DFT results

r2SCAN+D3(BJ) predicts that Clᵢ[0] in KCdBiCl₆ (P312) (periodic cell with 27 atoms) has a net spin magnetic moment per cell of 1 μB and a maximum site-projected spin moment of 0.487 μB.